Computed values

Formula	Symmetry	System	Method	Mean density of states in a window of roughly ±0.2 eV centred on EF [states/eV per atom]
AgCu5Sn2	Pm	+1% biaxial strain in the (001) plane	DFT (PBE)	0.269